DFT results

* ordered Sr$_{0.25}$Ca$_{0.75}$ClBr (Cm): optB88-vdW ΔE$_{mix}$ vs. P21/m SrClBr and P21/m CaClBr 4.470 meV atom⁻¹